DFT results

amorphous InGaZnO4, Zn atom (neighbours O at 1.98, 2.00 and 2.00 Å; H at 1.66 Å; nearest metal Zn at 2.66 Å; 1.66 Å from the defect) at an O vacancy holding two H (charge +2; as one H on metal and a hydroxyl; the missing O was bonded to 1 Ga and 3 Zn; nearest metals Zn at 1.8 Å, Zn at 1.9 Å, Zn at 2.7 Å, Ga at 3.1 Å and In at 3.4 Å) / r2SCAN ΔSCF (remark: not checked against measurements; a learned potential made the glass; without the cell's charged background, about 0.2 eV higher per unit of positive charge) / core-level Zn 2p binding-energy shift (relative to its element's mean in the defect-free film): 0.44 eV